r²SCAN+D3(BJ) gives Sb at the Se position (SbSe) (site 2 of 3) in SnPt2Se6 (P-3m1) (16.7% Sb-doped) a DOS within ~0.4 eV of E_F of 0.234 states/eV per atom. r²SCAN gives Si2CGe (R3m) (remark: doubtful) a DOS within ~0.4 eV of E_F of 0.238 states/eV per atom. GGA-PBEsol gives Al at the Ge position (AlGe) in WGeSi (I4mm) (11.1% Al-doped) (remark: doubtful: the average over energy may be far from the value at the Fermi level itself, and can even change the other way) a DOS within ~0.4 eV of E_F of 0.208 states/eV per atom. SCAN predicts that TiCoSi (P31m) has a DOS within ~0.4 eV of E_F of 0.625 states/eV per atom. DFT-LDA predicts that a neutral Si antisite on the Ni site (SiNi) in CoNi3Si8 (Pm-3m) (periodic cell with 24 atoms) has a DOS within ~0.4 eV of E_F of 0.266 states/eV per atom. SCAN predicts that Ga substituting for Al (site 2 of 3) in D023 ZrAl3 (I4/mmm) (4.17% Ga) has a DOS within ~0.4 eV of E_F of 0.249 states/eV per atom. LAK predicts that the neutral Pd vacancy (VPd) in Ti2IrPdSi4 (Pm) (periodic cell with 32 atoms) has a DOS within ~0.4 eV of E_F of 0.427 states/eV per atom. r²SCAN gives TaTeF2 (P4/mmm) a DOS within ~0.4 eV of E_F of 0.538 states/eV per atom. GGA-PBE predicts that Ru2Ni (P-3m1) has a DOS within ~0.4 eV of E_F of 1.298 states/eV per atom. GGA-PBE predicts that Te substituting for P in TiAgZn3P4 (P-43m) (1 in 16) (remark: doubtful) has a DOS within ~0.4 eV of E_F of 0.322 states/eV per atom. r²SCAN gives Cu at the Li position (CuLi) in LiAg3 (P6_3/mmc) (25% Cu-doped) (remark: doubtful) a DOS within ~0.4 eV of E_F of 0.271 states/eV per atom. rSCAN gives As at the S position (AsS) (site 3 of 3) in WNbS3Te (P3m1) (16.7% As-doped) (remark: doubtful) a DOS within ~0.4 eV of E_F of 0.645 states/eV per atom. GGA-PBEsol gives Rh2Sn (Pnma) a DOS within ~0.4 eV of E_F of 0.724 states/eV per atom. optB88-vdW predicts that Au substituting for Ag in MgAg (P4/mmm) (under +1.5% of biaxial strain in the (001) plane, 1 in 16) has a DOS within ~0.4 eV of E_F of 0.302 states/eV per atom. GGA-PBEsol predicts that Hf at the Zr position (HfZr) in ZrWCO (R3m) (substitution level 1/7) has a DOS within ~0.4 eV of E_F of 0.335 states/eV per atom. GGA-PBEsol gives Sb substituting for Nb in NbO (Pm-3m) (1 in 12) a DOS within ~0.4 eV of E_F of 0.375 states/eV per atom.